{"compound": "Cu16AgLa15O48", "space_group": "R32", "method": "r2SCAN+U", "formation energy [eV per atom]": -2.12}
{"compound": "Mn3As4", "space_group": "C2/m", "method": "DFT-r2SCAN", "formation energy [eV per atom]": -0.32}